Simulation summary

Calculations on 3.5 Cl/nm² at the interface of two hcp Ru(0001) crystals (listed from the bottom up, close-packed rows parallel) with DFT (PBEsol) (remark: the same calculation in r2SCAN missed its lab check; an idealized interface; the parted faces rebuild; a lower structure may exist) yield a W_sep (weakest cleavage plane) of 3.78 J/m².
With DFT (r2SCAN), we obtain for the Σ19 (32-50) twin boundary in WC-type MoP (remark: not checked against measurements) a work of separation per unit area of 3.69 J/m².